DFT results

Formula & Space group & Case & Method & Result \\
\hline
Ag2In2GeO6 & C2/m & - & HSE06 & volume per atom 14.7 Å³ per atom \\
InAl2P3 & I-4m2 & at 4 GPa & mTASK & calculated electronic band gap 2.64 eV \\
ordered Sn₀.₉Si₀.₁ & R3m & +3% equibiaxial strain in (0001) & r²SCAN & out-of-plane strain ε⊥ for the (0001) orientation -1.377 % \\
Ag₆As₂O₆SeS & R3 & - & r²SCAN & ΔEf -0.39 eV per atom \\